compound; symmetry; case; method; mean electron mass [electron masses]
Ba2YTaO6; No. 123; +1% uniaxial strain along [110]; DFT (PBEsol); 0.62
ordered LiScSi0.5Ge1.5O6; No. 1; -; RPBE; 0.62